[r²SCAN] V5Ir4Pd (space group P4/mmm), 193Ir Mössbauer spectrum: average isomer shift relative to Ir metal = 1.37 mm/s
[r²SCAN+U] Fe₄Mo₆O₂₄Zn₃ (space group P1̄): saturation magnetic polarisation Js = 0.32 T
[r²SCAN] AlNiV₃ (space group P2₁/m): electric field gradient Vzz at Ni = -0.22 ×10²¹ V/m², electric field gradient asymmetry η at the nickel nucleus = 0.47, magnitude of CQ(Ni) = 0.868 MHz, position of the highest-frequency peak in the nickel NQR spectrum = 0.450 MHz, electric field gradient Vzz at Al = -0.17 ×10²¹ V/m², electric field gradient asymmetry η at the aluminum nucleus = 0.95
[r²SCAN] MnIr4Al3 (space group I4/mmm): average Bader volume per Mn atom = 9.1 Å³, average Bader volume per Ir atom = 21.7 Å³, average Bader volume per Al atom = 4.3 Å³
[HSE06] Li2HgInF8 (space group I-4m2): largest sphere-integrated Hg moment magnitude = 0.36 Bohr magnetons, largest sphere-integrated F moment magnitude = 0.15 Bohr magnetons
[r²SCAN+rVV10] ZnInAlTeSe3 (space group P1): bulk elastic modulus = 41 GPa
[r²SCAN] Ge₂Ru (space group C2/m): electric field gradient Vzz at Ru = 8.45 ×10²¹ V/m², electric field gradient asymmetry η at the ruthenium nucleus = 0.91, magnitude of CQ(Ru) = 94.0 MHz, position of the highest-frequency peak in the ruthenium NQR spectrum = 25.2 MHz
[r²SCAN] Pt₃Se₈V₂ (space group Pbam): formation energy = -0.61 eV atom⁻¹
[r²SCAN] AgIn₃Mg₁₂ (space group P4/mmm): shortest Mg–Ag bond length = 3.03 Å, shortest Mg–Mg distance = 3.03 Å, shortest Mg–In bond length = 3.13 Å
[r²SCAN] LaPdRuY (space group F4̄3m): interband ε2 at 3 eV = 12, interband ε2 at 5 eV = 7.8
[r²SCAN] AlCoIrZn (space group F4̄3m): net magnetic moment μ = 0.00 Bohr magnetons per atom
[r²SCAN] Ga₂RuSc₃ (space group P4/mmm): shear modulus G = 61.3 GPa, tensile modulus = 154 GPa, Poisson ratio = 0.25, calculated density = 5.82 g/cm^3, bulk modulus (K) = 103 GPa, universal anisotropy index (5G_V/GR + KV/KR − 6) = 0.47